DFT results

gas-phase dissociative ionization e⁻ + As(iPr)Cl2 → AsCl2 + iPr⁺ + 2 e⁻ by B2GP-PLYP-D3(BJ)//ωB97X-D3(BJ) (remark: not checked against measurements) => reaction threshold energy from thermochemistry at 0 K 9.83 eV
gas-phase dissociative ionization e⁻ + AlH2(iPr) → AlH2 + iPr⁺ + 2 e⁻ by PBE0-D3(BJ)//ωB97X-D3(BJ) (remark: not checked against measurements) => reaction threshold energy from thermochemistry at 0 K 10.19 eV
gas-phase ion-pair formation e⁻ + GeMe3(tBu) → GeMe2(tBu)⁺ + CH3⁻ + e⁻ by PBE0-D3(BJ)//ωB97X-D3(BJ) (remark: not checked against measurements) => reaction threshold energy from thermochemistry at 0 K 9.50 eV
the gas-phase dissociative ionization e⁻ + GaMe(OEt) → Ga(OEt) + CH3⁺ + 2 e⁻ by B2GP-PLYP-D3(BJ)//ωB97X-D3(BJ) (remark: not checked against measurements) => reaction threshold energy from thermochemistry at 0 K 10.63 eV
ion-pair production in the gas phase (e + GeF2(NH2) → GeF(NH2)⁺ + F⁻ + e) by PBE0-D3(BJ)//ωB97X-D3(BJ) (remark: not checked against measurements) => reaction threshold energy from thermochemistry at 0 K 9.48 eV
the gas-phase ion-pair formation e⁻ + Ti(NEt2) → Ti⁻ + NEt2⁺ (rearranged) + e⁻ by PBE0-D3(BJ)//ωB97X-D3(BJ) (remark: not checked against measurements; a ground state's spin is unsure) => reaction threshold energy from thermochemistry at 0 K 7.86 eV
gas-phase electron–PtH2 collision process yielding the PtH⁺ fragment ion, a neutral H atom and 2 free electrons by PBE0-D3(BJ)//ωB97X-D3(BJ) (remark: not checked against measurements) => reaction threshold energy from thermochemistry at 0 K 12.37 eV
gas-phase dissociative attachment (e + CF2CFCF2 → CF2⁻ + C2F3), parent molecule: pentafluoroallyl radical by PBE0-D3(BJ)//ωB97X-D3(BJ) (remark: not checked against measurements) => reaction threshold energy from thermochemistry at 0 K 3.25 eV